| Crystal | Symmetry | Functional | Remark | Heat of formation [eV/atom] |
|---|---|---|---|---|
| NiAu2CuSn4 | C2/m | AM05 | doubtful: it includes the strain energy of another functional's geometry | -0.22 |